First-principles data

Calculations on COOH adsorbed on Rh(111) precovered with hexafluoroacetylacetonate at 1.3 per nm² (1.57 nm² cell, hfac: hexafluoroacetylacetonate) with r2SCAN+rVV10//rev-vdW-DF2 (remark: the same calculation in rev-vdW-DF2 missed its lab check on clean surfaces; the slab's lower magnetic state isn't used) yield a ΔE_form with H2O, CH4 and H2 gases as the energy reference of 1.00 eV.
Calculations on CH2 adsorbed on Ir(111) precovered with 7.8 Cl per nm² (1.03 nm² cell) with optB88-vdW//rev-vdW-DF2 (remark: the same calculation in rev-vdW-DF2 missed its lab check on clean surfaces; the layer rearranges into a higher form than its reference, and a lower one may exist; the search may have missed a lower arrangement of the layer) yield a formation energy relative to CH4(g) and H2(g) of 1.37 eV.